First-principles data

Formula	Space group	Theory	ΔH_mix relative to Mg₂HfZrSb₄ (P2/m) and Sr₂HfZrSb₄ (P2/m) [meV/atom]
monoclinic SrMg₃Hf₂Zr₂Sb₈	C2/m	r²SCAN	31.33